First-principles data

HISS+SOC gives a (100)-oriented AuOY surface (#129) (5.7 Å film) an ionization energy of 3.69 eV.
HISS gives the (001) surface of SrAuP (P213) (6.5 Å film) an ionization energy of 3.92 eV.
hybrid DFT (HSE06) predicts that a (100)-oriented I<sub>5</sub>K<sub>2</sub>Mn surface (#107) (8.3 Å film) has an ionization energy of 6.57 eV.
HSEsol predicts that a (11-20)-oriented HfLaO<sub>6</sub>Sb surface (#149) (8.1 Å film) has an ionization energy of 7.78 eV.